Calculated properties

CoCu (P4/mmm) | optB88-vdW (remark: doubtful: it includes the strain energy of another functional's geometry) | enthalpy of mixing ΔH_mix with respect to pure Fm-3m copper and Fm-3m cobalt 163.8 meV atom⁻¹
Co3Cu (Pm-3m) | TPSS (remark: doubtful: it includes the strain energy of another functional's geometry) | enthalpy of mixing ΔH_mix with respect to pure Fm-3m copper and Fm-3m cobalt 101.9 meV atom⁻¹